Calculated properties

a-SiO2 with a surface OH coverage of 4.1 per nm², reaction BuSH → SBu* + H* (by S-H scission, opening one of the surface's Si-O bonds; BuSH = butanethiol), slab cell with a surface area of 1.45 nm² by r2SCAN+rVV10 (remark: one patch of a glass that a learned potential made; the slab has a lower form) => partial charge of the reacting Si atom at the transition state from Bader analysis 3.26 e, partial charge of the reacting O atom at the transition state from Bader analysis -1.55 e, partial charge of the reacting S atom at the transition state from Bader analysis -0.55 e, partial charge of the reacting H atom at the transition state from Bader analysis 0.41 e
amorphous Si3N4 with 4.3 NH2 and 4.3 NH per nm², reaction [C5H7O2]* + TiCl4 → Cl* + [C5H7O2]TiCl3 at a full inhibitor layer of acetylacetone (enol) (bound by Hacac + NH2* → C5H7O2* + NH3; 3.4 per nm²), 1.16 nm² cell by r2SCAN+rVV10 (remark: one patch of a glass that a learned potential made; the slab has a lower form) => partial charge of the reacting Si atom at the transition state from Bader analysis 3.03 e, partial charge of the reacting O atom at the transition state from Bader analysis -1.19 e, partial charge of the reacting Ti atom at the transition state from Bader analysis 2.12 e, partial charge of the reacting Cl atom at the transition state from Bader analysis -0.67 e
bare Mo(110), reaction SiMe3* → SiMe2* + Me* (further dissociation; following SiMe3(NMe2) → SiMe3* + NMe2*; the grafted Si is bonded to three Mo of the surface), 1.12 nm² cell by r2SCAN+rVV10 => QTAIM (Bader) charge of the reacting Si atom at the transition state 1.47 e, QTAIM (Bader) charge of the reacting C atom at the transition state -0.57 e